Computed values

compound, space group, case, theory, computed widest band gap in the vicinity of the Fermi level [eV], computed electronic gap between occupied and empty levels [eV]
HfSn3S4Se4, P1, "chlorine dopant on a sulfur site (site 1 of 3), 1 in 12", HSE06+D3(BJ), 0.925, 0.000
SrCaMo2O8, I-4m2, "tungsten dopant on a molybdenum site (site 1 of 2), 1 in 8", HSE06, 5.554, 5.554